When monoclinic Br1 Te2 Th1 Tl1 (P2₁/m, no. 11) is calculated with hybrid DFT (HSE06), the calculated band-gap energy is 1.98 eV.
When bulk Ba1 O3 Ti1 (tetragonal, P4mm) is measured, the band gap is 3.2 eV. When the (001) surface of monoclinic Ba1 O3 Ti1 (P2₁/m, no. 11) (12.6 Å thick film) is calculated with hybrid DFT (HSE06), the calculated band-gap energy is 5.18 eV.
When the (101̄0) surface of rhombohedral ordered W₀.₆₂₅Mo₀.₃₇₅ (R32, no. 155) (10.2 Å thick film) is calculated with HISS, the calculated band-gap energy is 0.00 eV.
When an atomically thin sheet of monoclinic F1 O3 P1 Sn1 (P2₁/c, no. 14) (2 ML) is calculated with vdW-DF-cx, the calculated band-gap energy is 3.41 eV.
We ran DFT (r2SCAN) on a (100) film of ThPd2Ge2 (about 8 Å thick, with Sn for the outermost Ge) and found that its calculated band-gap energy is 0.00 eV.
When the (101̄0) surface of rhombohedral Pb4 S2 Se1 Te1 (R3̄m, no. 166) (6.2 Å thick film) is calculated with HSE12, the calculated band-gap energy is 0.94 eV.
In experiments on Na4 Se4 Sn1 (tetragonal), the band gap is 2.17 eV (single crystal). When tetragonal Na4 Se4 Sn1 (P4̄2₁c, no. 114) is calculated with DFT-PBEsol, the calculated band-gap energy is 1.46 eV.
We ran GW (G₀W₀@PBE) on cubic Co1 Ge1 V1 (F4̄3m, no. 216) and found that its calculated band-gap energy is 0.95 eV.